| formula | space group | method | surface energy [J/m²] |
|---|---|---|---|
| Hf2TaNbC4(10-1) | P2/m | r2SCAN meta-GGA | 1.7 |